Calculated properties

- film of hexagonal ZrNi₃(101̄1) on tetragonal Ca₄Sb₂O(001): r2SCAN+rVV10 (remark: this method failed a lab check: work of separation) interface separation energy 1.79 J/m^2